Calculated properties

- HfRhCuSn (space group No. 216): r2SCAN interband ε_2 at 3 eV 16, interband ε_2 at 5 eV 16